1. CaCrF₆ (space group R3̄m): r²SCAN calculated band gap 0.00 eV
2. GeSiC₃ (space group Imm2), under 5 GPa pressure: r²SCAN calculated band gap 0.00 eV
3. Sc₆WO₁₂ (space group R3̄), -2.4% (0001) biaxial strain: MS0 calculated band gap 3.64 eV
4. YNbSe₄ (space group C2/c): rMS-RPBEl calculated band gap 0.00 eV
5. Hf₂CrNi (space group P4/mmm), at the lattice parameters of Hf₂CrPt: HSE06 calculated band gap 0.00 eV
6. RuGa2 (space group Fddd), +0.5% biaxial strain in the (001) plane: QSGW calculated band gap 0.60 eV; vs experiment: unstrained RuGa2 (Fddd): optical gap = 0.85 eV (300 K, direct)
7. PbGeSO₆ (space group P312): HSE06 calculated band gap 4.59 eV
8. Gd2AgZn (space group P4/mmm), +2% biaxial strain in the (001) plane: HSE06 calculated band gap 0.00 eV
9. Pb₅S₂Se₂Te (space group C2/m): HSE06 calculated band gap 0.73 eV
10. WRuNi₂Ge₂ (space group P4mm): HSE06 calculated band gap 0.00 eV
11. Zr₂IrRu₃ (space group R3̄m): r²SCAN calculated band gap 0.00 eV
12. Ta₃NbMo₂ (space group I4/mmm), I4/mmm atomic arrangement with 67% mixed pairs: PBEsol calculated band gap 0.00 eV
13. Cr₃Ge (space group P6₃/mmc): LDA calculated band gap 0.00 eV; vs experiment: Cr3Ge (A15, Pm-3n): band gap = 0 eV (a metal, no gap)
14. Hf₂PtS₄Te₂ (space group P3m1): LDA calculated band gap 0.00 eV
15. K₅AgO₂Se (space group P4/mmm), +1% [001] uniaxial strain: r²SCAN calculated band gap 1.90 eV
16. Ag₄In₄Se₅S₃ (space group P1), +2% (001) biaxial strain, out-of-plane dimension fixed: LDA calculated band gap 0.15 eV
17. Ba₂ZnO₃ (space group Immm), +1% [100] uniaxial strain: PBEsol calculated band gap 0.80 eV
18. V₇Ru (space group I4/mmm), -3% [001] uniaxial strain: HSE06 calculated band gap 0.00 eV
19. MnNi₅Fe₂ (space group I4/mmm), -1% (001) biaxial strain: PBEsol+DMFT calculated band gap 0.00 eV
20. rubidium dichloroiodide (space group P6₃/mmc): HSE06 calculated band gap 3.50 eV
21. Ca₂Al₃Ga₅ (space group Amm2), +1% (010) biaxial strain: optPBE-vdW calculated band gap 0.00 eV
22. WInO₄ (space group Cmmm), -1% [010] uniaxial strain: AM05 calculated band gap 0.00 eV
23. ruthenium(VIII) oxide (space group C2/c): HSE06+D3(BJ) calculated band gap 3.50 eV
24. Cd₃Zn₃S₂Se₄ (space group Pm), +1.6% (001) biaxial strain: r²SCAN calculated band gap 1.24 eV